Computed values

Q: What does SevenNet-l3i5 (machine-learned potential) give for BaCaHf2O6 (Fm-3m, #225)?
A: The formation energy is -3.31 eV/atom.

Q: What does LDA give for Al2As5GaIn2 (I-4m2, #119)?
A: The calculated smallest direct gap is 0.316 eV.

Task: estimate the SevenNet-l3i5 (machine-learned potential) result for Ta5WMn4 (P4/mmm) (remark: without LO-TO splitting).
Answer: highest zone-center phonon frequency 235 cm-1

Q: What does r2SCAN give for Pd13Ti3 (P-6m2, #187) (on the lattice of Ti3Ni13)?
A: The density of states within about 0.4 eV of the Fermi level is 0.585 states/eV per atom.

Task: estimate the PET-OMAD-S (machine-learned potential) result for Al7PBi2Sb4 (R3m).
Answer: shear modulus (Hill average) 25.94 GPa, Young's modulus (Hill average) 66.37 GPa, elastic constant C11 88.04 GPa, elastic constant C12 32.21 GPa, elastic constant C13 28.36 GPa and elastic constant C33 97.51 GPa

Task: estimate the PBEsol result for Ba2AgSbO6 (I4/m) (+1.2% uniaxial strain along [001]).
Answer: energy relative to the unstrained cell 0.481 meV/atom and uniaxial stress, positive in tension 0.888 GPa

Task: estimate the OFR2 result for HfPo (Fm-3m).
Answer: formation energy 0.26 eV/atom

Q: What does r2SCAN give for CaIrS6Sr2 (P21/c, #14)?
A: The elastic Debye temperature is 273.7 K.

Q: What does PBEsol+DMFT give for IrMo2O6 (P-3m1, #164) (remark: not the ground state)?
A: The largest lasting moment of a d shell in the paramagnet is 1.852 μB and the largest instantaneous moment of a d shell is 2.183 μB.

Q: What does r2SCAN give for CuSb (P21/m, #11)?
A: The lattice constant a is 3.853 Å, the lattice constant b is 3.961 Å, the lattice constant c is 5.262 Å, the density is 8.235 g/cm³, the mean distance to the nearest neighbour is 2.637 Å and the β of the conventional cell is 111.5 °.

Q: What does GLLB-SC give for B2O3-I (+3% uniaxial strain along [0001], other dimensions held) (remark: doubtful: the k-points may have missed a band edge, or a crossing of bands)?
A: The mean electron effective mass is 1.72 m_e.

Q: What does SevenNet-l3i5+D3(BJ) (machine-learned potential) give for C7H6BrN3O4S2 (P1)?
A: The formation energy is -0.35 eV/atom.

Q: What does HSE06 give for Lu5OSe4 (I4/mmm, #139)?
A: The density of states within about 0.2 eV of the Fermi level is 0.357 states/eV per atom.

Task: estimate the r2SCAN result for Fe3Hf4Rh (P4/mmm, #123).
Answer: elastic constant C33 261.5 GPa, elastic constant C44 66.80 GPa, largest spin moment on one atom 1.110 μB, Poisson's ratio (Hill average) 0.309, longitudinal speed of sound in a polycrystal 4.494 km/s and transverse speed of sound in a polycrystal 2.365 km/s

Task: estimate the PBEsol result for MnNi10 (C2/m, #12) (+3.6% uniaxial strain along [010]).
Answer: lattice constant a 12.40 Å, lattice constant b 3.605 Å, lattice constant c 5.434 Å, density 9.097 g/cm³, mean distance to the nearest neighbour 2.418 Å and shortest distance from Mn to its first shell of neighbours 2.433 Å

Q: What does PBEsol give for As2B5NSb2 (R3m, #160)?
A: The volume is 13.9 Å³/atom.

Task: estimate the PBEsol+DMFT result for Cu2F6KRb (I422, #97) (at 4 GPa).
Answer: largest lasting moment of a d shell in the paramagnet 0.956 μB and largest instantaneous moment of a d shell 0.978 μB

Task: estimate the LDA result for C4H5NO3 (P212121, #19).
Answer: mean electron effective mass 9.12 m_e

Q: What does PBEsol give for F7GaRbSc (Amm2, #38) (-1.2% uniaxial strain along [001])?
A: The energy relative to the unstrained cell is 0.774 meV/atom and the uniaxial stress, positive in tension is -1.088 GPa.

Task: estimate the PBEsol result for Ag2CuSn9 (C2/m, #12).
Answer: volume 24.1 Å³/atom

Q: What does r2SCAN give for Co6FeHf2 (C2/m, #12) (+1% biaxial strain in the (010) plane)?
A: The net magnetic moment is 1.17 μB/atom.

Task: estimate the PBEsol result for LaMnSbO6 (P312) (+1% biaxial strain in the (0001) plane).
Answer: net magnetic moment 0.33 μB/atom

Task: estimate the vdW-DF-cx+SOC result for CrZn (P4/mmm, #123) (remark: not the ground state; doubtful).
Answer: density of states within about 0.2 eV of the Fermi level 0.735 states/eV per atom

Task: estimate the r2SCAN result for Sc2TiGe (Cmcm).
Answer: density 4.503 g/cm³, mean distance to the nearest neighbour 2.880 Å, lattice constant a 6.438 Å, lattice constant b 9.977 Å, lattice constant c 4.832 Å and mean distance from the Sc site to its 12 nearest neighbours 3.042 Å